Relaxed structures from a DFT study of the aqueous equilibrium [Cu(C2H4NO2)2(H2O)2] + C2H4NO2⁻ ⇌ [Cu(C2H4NO2)3]⁻ + 2 H2O; ligand, in any protonation state: glycinate

They can include metastable forms and fragments. Learned potentials proposed many of the starting structures.

A dissolved species (6 C, 1 Cu, 12 H, 3 N and 6 O atoms, charge -1, doublet), relaxed in B3LYP-D4 in a continuum of water:
28
pbc="F F F"
Cu 0.251 -0.325 0.588
N -0.955 -1.728 -0.222
C -0.568 -1.967 -1.621
C -0.07 -0.69 -2.317
O 0.294 0.275 -1.579
O -0.025 -0.7 -3.57
H -0.959 -2.602 0.307
H -1.902 -1.327 -0.191
H -1.398 -2.395 -2.204
H 0.263 -2.689 -1.647
N -1.305 0.764 1.373
C -1.836 1.81 0.479
C -2.729 1.251 -0.637
O -2.958 2.021 -1.605
O -3.207 0.092 -0.489
H -2.069 0.135 1.637
H -0.976 1.193 2.241
H -1.003 2.373 0.037
H -2.454 2.527 1.047
N 1.654 0.971 1.276
C 2.976 0.511 0.819
C 2.992 -1.005 0.619
O 4.084 -1.591 0.514
O 1.851 -1.583 0.537
H 1.61 0.984 2.298
H 1.467 1.927 0.963
H 3.781 0.804 1.508
H 3.193 0.964 -0.161

A dissolved species (6 C, 1 Cu, 14 H, 3 N and 7 O atoms, charge -1, doublet), relaxed in B3LYP-D4 in a continuum of water:
31
pbc="F F F"
Cu 0.58 0.051 0.603
N -0.415 -0.371 2.324
C -0.012 -1.709 2.777
C 1.408 -2.032 2.312
O 1.878 -1.298 1.368
O 2.022 -2.981 2.828
H -0.15 0.339 3.011
H -1.429 -0.287 2.189
H -0.08 -1.823 3.868
H -0.678 -2.458 2.32
N 1.991 0.424 -0.827
C 1.733 1.14 -2.086
C 0.927 0.336 -3.113
O 0.537 0.967 -4.126
O 0.742 -0.899 -2.903
H 2.73 0.915 -0.315
H 2.376 -0.501 -1.041
H 1.213 2.086 -1.883
H 2.685 1.404 -2.577
N -0.615 1.663 0.192
C -1.759 1.38 -0.698
C -2.748 0.407 -0.035
O -3.208 -0.528 -0.747
O -3.023 0.609 1.177
H -0.972 2.025 1.081
H -0.05 2.415 -0.207
H -2.31 2.31 -0.925
H -1.39 0.964 -1.642
O -0.492 -1.646 -0.637
H -1.438 -1.462 -0.79
H -0.052 -1.438 -1.5

A dissolved species (6 C, 1 Cu, 12 H, 3 N and 6 O atoms, charge -1, doublet), relaxed in B3LYP-D4 in a continuum of water:
28
pbc="F F F"
Cu -0.706 -0.402 -0.075
N -0.989 -0.29 1.915
C -0.704 -1.603 2.505
C -1.011 -2.722 1.508
O -1.109 -3.894 1.912
O -1.119 -2.371 0.278
H -1.956 -0.009 2.095
H -0.382 0.465 2.259
H -1.258 -1.775 3.44
H 0.371 -1.667 2.737
N -0.509 -0.793 -2.063
C 0.872 -0.572 -2.528
C 1.919 -0.723 -1.412
O 1.513 -0.7 -0.212
O 3.117 -0.821 -1.769
H -0.763 -1.778 -2.163
H -1.167 -0.266 -2.641
H 0.958 0.459 -2.904
H 1.131 -1.246 -3.358
N -0.888 1.635 -0.32
C 0.359 2.42 -0.388
C 1.162 2.429 0.92
O 0.561 2.15 1.995
O 2.37 2.77 0.824
H -1.425 1.795 -1.177
H -1.467 1.994 0.444
H 0.134 3.475 -0.624
H 0.988 2.036 -1.199

A dissolved species (6 C, 1 Cu, 12 H, 3 N and 6 O atoms, charge -1, doublet), relaxed in B3LYP-D4 in a continuum of water:
28
pbc="F F F"
Cu 0.56 -0.075 0.465
N -0.623 1.095 1.601
C -0.242 2.503 1.412
C 0.448 2.711 0.064
O 0.912 1.659 -0.508
O 0.562 3.86 -0.395
H -1.566 0.937 1.218
H -0.625 0.836 2.589
H 0.484 2.793 2.188
H -1.105 3.181 1.492
N -1.075 -0.984 -0.805
C -1.589 -0.118 -1.872
C -2.435 1.05 -1.349
O -2.638 2.001 -2.149
O -2.907 0.969 -0.179
H -1.848 -1.27 -0.2
H -0.703 -1.844 -1.214
H -0.749 0.286 -2.454
H -2.237 -0.668 -2.581
N 2.07 -1.074 -0.443
C 2.062 -2.467 0.032
C 1.445 -2.573 1.429
O 0.753 -1.57 1.828
O 1.608 -3.616 2.086
H 2.946 -0.609 -0.191
H 1.998 -1.029 -1.462
H 3.066 -2.915 0.035
H 1.43 -3.07 -0.639

A dissolved species (6 C, 1 Cu, 12 H, 3 N and 6 O atoms, charge -1, doublet), relaxed in B3LYP-D4 in a continuum of water:
28
pbc="F F F"
Cu -0.635 -0.23 -0.237
N -1.216 -0.592 1.69
C -0.132 -0.869 2.648
C 0.618 0.392 3.096
O 1.732 0.212 3.653
O 0.056 1.51 2.921
H -1.786 0.18 2.046
H -1.833 -1.406 1.633
H -0.536 -1.334 3.565
H 0.577 -1.58 2.205
N -0.349 1.761 0.069
C 0.994 2.163 -0.374
C 2.038 1.051 -0.185
O 1.614 -0.134 -0.034
O 3.245 1.388 -0.229
H -0.421 1.88 1.089
H -1.066 2.341 -0.371
H 0.966 2.397 -1.45
H 1.337 3.069 0.149
N -0.691 -0.096 -2.284
C -0.351 -1.415 -2.84
C -0.698 -2.532 -1.856
O -0.906 -2.177 -0.639
O -0.733 -3.708 -2.253
H -1.644 0.171 -2.547
H -0.073 0.628 -2.657
H 0.737 -1.464 -3.004
H -0.843 -1.606 -3.804

A dissolved species (6 C, 1 Cu, 16 H, 3 N and 8 O atoms, charge -1, doublet), relaxed in B3LYP-D4 in a continuum of water:
34
pbc="F F F"
Cu 0.122 0.603 -0.111
N 1.033 0.861 1.685
C 2.116 -0.117 1.866
C 1.802 -1.466 1.203
O 2.492 -2.453 1.558
O 0.895 -1.488 0.319
H 0.308 0.695 2.394
H 1.383 1.814 1.802
H 3.033 0.266 1.393
H 2.337 -0.282 2.931
N -1.761 0.544 0.762
C -2.229 -0.793 1.163
C -1.595 -1.28 2.474
O -1.683 -2.511 2.715
O -1.077 -0.415 3.235
H -1.765 1.155 1.584
H -2.425 0.957 0.103
H -3.321 -0.79 1.328
H -2.02 -1.514 0.362
N -0.669 0.268 -1.968
C -0.584 -1.106 -2.498
C 0.825 -1.538 -2.92
O 0.957 -2.742 -3.244
O 1.748 -0.668 -2.964
H -0.22 0.912 -2.625
H -1.653 0.545 -1.95
H -0.96 -1.808 -1.743
H -1.223 -1.212 -3.392
O -0.201 3.126 -0.484
O 1.959 1.108 -1.059
H -0.995 3.275 -1.02
H -0.402 3.553 0.363
H 1.831 2.005 -1.406
H 1.941 0.497 -1.855

A dissolved species (6 C, 1 Cu, 12 H, 3 N and 6 O atoms, charge -1, doublet), relaxed in B3LYP-D4 in a continuum of water:
28
pbc="F F F"
Cu -0.46 -0.216 0.51
N 0.125 1.614 1.246
C 0.838 2.471 0.282
C 2.299 2.052 0.067
O 2.873 2.53 -0.944
O 2.833 1.303 0.932
H -0.715 2.096 1.573
H 0.717 1.48 2.071
H 0.307 2.464 -0.68
H 0.861 3.516 0.638
N 1.266 -1.137 1.014
C 1.775 -1.897 -0.138
C 1.47 -1.209 -1.478
O 0.554 -0.332 -1.49
O 2.123 -1.587 -2.479
H 1.924 -0.381 1.246
H 1.168 -1.741 1.832
H 1.284 -2.882 -0.165
H 2.86 -2.071 -0.061
N -2.256 0.485 -0.127
C -2.962 -0.61 -0.813
C -2.533 -1.971 -0.261
O -1.447 -1.994 0.419
O -3.221 -2.974 -0.518
H -2.789 0.803 0.687
H -2.148 1.295 -0.74
H -4.055 -0.51 -0.745
H -2.69 -0.597 -1.879

A dissolved species with 12 outer waters (6 C, 1 Cu, 36 H, 3 N and 18 O atoms, charge -1, doublet), relaxed in B3LYP-D4 in a continuum of water:
64
pbc="F F F"
Cu 0.775 -1.137 0.6
N -0.656 -2.338 -0.203
C -0.555 -2.344 -1.672
C -0.116 -0.981 -2.212
O 0.672 -0.309 -1.48
O -0.531 -0.618 -3.341
H -0.599 -3.29 0.164
H -1.563 -1.951 0.066
H -1.501 -2.647 -2.142
H 0.22 -3.066 -1.972
N -0.548 0.016 1.649
C -1.004 1.249 0.994
C -2.014 1.067 -0.129
O -2.249 2.105 -0.819
O -2.576 -0.046 -0.301
H -1.352 -0.541 1.947
H -0.069 0.308 2.51
H -0.136 1.784 0.591
H -1.479 1.921 1.728
N 2.391 -0.1 1.253
C 3.602 -0.678 0.652
C 3.399 -2.145 0.285
O 4.393 -2.848 0.02
O 2.187 -2.557 0.241
H 2.426 -0.172 2.272
H 2.333 0.903 1.024
H 4.482 -0.581 1.305
H 3.825 -0.146 -0.286
O -0.91 2.176 -3.328
H -1.41 2.225 -2.488
H -0.745 1.212 -3.432
O 1.681 2.07 -2.177
H 0.878 2.442 -2.598
H 1.371 1.153 -1.951
O -4.371 1.973 -2.634
H -3.674 2.109 -1.953
H -4.171 1.064 -2.936
O 1.526 -5.18 -0.386
H 2.437 -5.514 -0.526
H 1.691 -4.238 -0.159
O 4.323 -5.489 -0.694
H 4.773 -5.969 0.018
H 4.351 -4.538 -0.417
O -1.339 4.478 0.217
H -1.647 3.633 -0.197
H -1.006 5.012 -0.519
O 0.804 3.98 1.983
H 0.017 4.149 1.416
H 1.462 3.591 1.36
O -3.39 -0.686 -2.863
H -2.505 -0.716 -3.278
H -3.173 -0.481 -1.922
O -3.827 -1.397 1.728
H -4.781 -1.364 1.561
H -3.416 -0.917 0.97
O 2.549 2.715 0.284
H 2.222 2.572 -0.645
H 3.456 3.042 0.195
O 0.808 1.778 3.675
H 0.735 2.584 3.105
H 0.408 2.035 4.519
O -3.207 0.115 3.982
H -3.409 -0.431 3.186
H -2.269 -0.048 4.159

A dissolved species with 12 outer waters (6 C, 1 Cu, 36 H, 3 N and 18 O atoms, charge -1, doublet), relaxed in B3LYP-D4 in a continuum of water:
64
pbc="F F F"
Cu 0.798 0.486 0.663
N -0.489 -0.918 -0.002
C -0.064 -1.428 -1.313
C 0.601 -0.344 -2.164
O 1.186 0.595 -1.555
O 0.546 -0.474 -3.416
H -0.566 -1.687 0.667
H -1.421 -0.504 -0.076
H -0.904 -1.869 -1.866
H 0.69 -2.215 -1.165
N -0.621 1.957 0.971
C -1.129 2.669 -0.214
C -2.126 1.84 -1.019
O -2.224 2.076 -2.253
O -2.819 0.985 -0.396
H -1.405 1.551 1.488
H -0.2 2.636 1.609
H -0.29 2.965 -0.853
H -1.663 3.589 0.085
N 2.273 1.662 1.384
C 3.557 0.95 1.339
C 3.339 -0.559 1.397
O 4.294 -1.304 1.686
O 2.162 -0.971 1.105
H 1.977 1.827 2.356
H 2.331 2.566 0.912
H 4.236 1.257 2.148
H 4.058 1.163 0.382
O 1.561 -3.641 1.068
H 2.315 -3.98 1.596
H 1.772 -2.679 1.002
O -3.331 -2.757 0.828
H -2.422 -2.987 1.125
H -3.256 -2.404 -0.084
O -3.257 -0.25 2.053
H -3.116 0.307 1.256
H -3.367 -1.156 1.678
O 4.003 -3.94 2.414
H 3.963 -3.946 3.383
H 4.113 -2.988 2.169
O -3.626 -1.344 -1.606
H -3.449 -0.476 -1.171
H -3.159 -1.236 -2.461
O -0.959 -0.684 3.452
H -1.265 -0.884 4.349
H -1.786 -0.448 2.95
O 0.828 1.554 -5.192
H 0.779 0.815 -4.53
H 0.315 1.242 -5.952
O -0.92 -3.232 2.157
H -0.823 -2.411 2.685
H -0.011 -3.452 1.833
O 1.981 3.168 -2.157
H 1.777 2.223 -1.978
H 1.189 3.461 -2.658
O -2.267 -0.227 -3.875
H -1.314 -0.444 -3.836
H -2.331 0.602 -3.35
O 0.851 1.387 3.985
H 0.324 2.125 4.325
H 0.189 0.692 3.757
O -0.376 3.554 -3.683
H -1.038 3.065 -3.137
H -0.015 2.871 -4.294

A dissolved species with 12 outer waters (6 C, 1 Cu, 38 H, 3 N and 19 O atoms, charge -1, doublet), relaxed in B3LYP-D4 in a continuum of water:
67
pbc="F F F"
Cu 0.551 -0.045 0.76
N -0.41 -0.21 2.528
C 0.079 -1.399 3.231
C 1.526 -1.694 2.849
O 1.979 -1.084 1.818
O 2.174 -2.521 3.521
H -0.216 0.65 3.062
H -1.42 -0.231 2.363
H 0.004 -1.304 4.324
H -0.515 -2.275 2.931
N 1.817 -0.035 -0.843
C 1.431 0.503 -2.157
C 0.337 -0.301 -2.857
O -0.359 0.304 -3.72
O 0.21 -1.523 -2.566
H 2.631 0.489 -0.512
H 2.151 -1.003 -0.955
H 1.111 1.546 -2.054
H 2.298 0.501 -2.842
N -0.52 1.619 0.255
C -1.718 1.473 -0.588
C -2.868 0.726 0.083
O -3.669 0.115 -0.685
O -2.982 0.785 1.335
H -0.786 2.056 1.139
H 0.097 2.302 -0.2
H -2.113 2.466 -0.865
H -1.449 0.966 -1.518
O -0.402 -2.013 0.01
H -1.373 -2.196 0.007
H -0.172 -1.917 -0.945
O -2.38 3.213 2.559
H -2.172 3.808 1.801
H -2.659 2.362 2.149
O -3.167 -0.145 -3.404
H -3.326 0 -2.439
H -2.218 0.063 -3.54
O -1.756 4.89 0.419
H -1.537 5.792 0.697
H -1.024 4.623 -0.188
O -3.055 -2.6 -0.409
H -3.417 -1.687 -0.445
H -2.814 -2.783 -1.349
O -0.697 2.998 -3.614
H -0.524 2.021 -3.67
H -0.297 3.372 -4.413
O 0.259 4.043 -1.282
H 0.984 4.652 -1.482
H -0.052 3.698 -2.159
O 4.559 -1.483 0.959
H 4.818 -2.199 1.58
H 3.657 -1.249 1.282
O -2.224 -2.768 -3.079
H -2.729 -1.954 -3.305
H -1.313 -2.41 -2.96
O 3.192 -2.82 -1.092
H 2.544 -3.332 -0.558
H 3.776 -2.4 -0.421
O 4.674 -3.454 2.949
H 3.755 -3.139 3.145
H 4.562 -4.349 2.596
O 1.243 -4.152 0.463
H 0.599 -3.404 0.405
H 1.543 -4.158 1.384
O -0.044 2.477 3.806
H -0.866 2.804 3.361
H 0.682 2.921 3.343

A dissolved species with 12 outer waters (6 C, 1 Cu, 38 H, 3 N and 19 O atoms, charge -1, doublet), relaxed in B3LYP-D4 in a continuum of water:
67
pbc="F F F"
Cu 0.96 0.64 0.239
N 0.384 0.605 2.18
C 0.829 -0.628 2.835
C 1.943 -1.304 2.056
O 2.25 -0.801 0.92
O 2.481 -2.327 2.532
H 0.786 1.43 2.631
H -0.633 0.71 2.225
H 1.161 -0.455 3.869
H -0.006 -1.34 2.875
N 2.082 0.701 -1.467
C 1.688 1.406 -2.694
C 0.547 0.744 -3.458
O 0.037 1.428 -4.392
O 0.194 -0.428 -3.163
H 2.97 1.096 -1.143
H 2.294 -0.278 -1.691
H 1.406 2.438 -2.456
H 2.537 1.461 -3.396
N -0.271 2.238 -0.123
C -1.564 1.934 -0.765
C -2.426 0.989 0.076
O -3.042 0.062 -0.517
O -2.468 1.183 1.323
H -0.452 2.679 0.782
H 0.201 2.968 -0.679
H -2.144 2.862 -0.913
H -1.386 1.491 -1.749
O -0.36 -1.131 -0.627
H -1.321 -0.969 -0.6
H -0.117 -0.972 -1.574
O -1.785 3.011 3.31
H -2.027 2.504 2.505
H -1.674 2.305 3.985
O -1.54 0.764 5.025
H -2.102 0.794 5.813
H -1.985 0.12 4.415
O -0.355 -3.73 0.302
H 0.58 -4.015 0.425
H -0.294 -2.822 -0.077
O 0.841 -3.673 4.326
H 1.49 -3.226 3.732
H 1.108 -4.604 4.332
O 3.135 -2.366 -1.152
H 4.092 -2.286 -1.274
H 2.931 -1.818 -0.358
O -2.657 -0.597 -3.201
H -2.81 -0.324 -2.268
H -1.683 -0.569 -3.296
O 2.351 -4.398 0.644
H 2.686 -3.886 -0.123
H 2.488 -3.77 1.386
O -0.066 4.128 -4.21
H 0.023 3.144 -4.311
H 0.558 4.505 -4.848
O -2.776 -0.851 3.198
H -2.71 -0.246 2.424
H -2.285 -1.676 2.969
O 0.61 4.678 -1.599
H 0.404 4.514 -2.553
H 1.557 4.88 -1.581
O -1.495 -3.297 2.777
H -1.112 -3.454 1.879
H -0.733 -3.44 3.382
O -1.445 0.213 -6.341
H -0.912 0.632 -5.62
H -0.964 0.425 -7.155
